First-principles data

PBEsol predicts that Cl diffusion along the coincidence interface of Cu(111) with C-terminated 3C-SiC(-1-1-1) (matched at 13:9 surface cells, rotated by 13.9°, SiC strained by -1.4% and -1.4%) (remark: the same calculation in r2SCAN missed its lab check; an idealized interface) has a relative energy of substitutional Cl, referenced to the most stable Cl state there of 0.01 eV and an energy of the Cl–vacancy complex on Cu sites above the most stable Cl configuration there of 0.00 eV.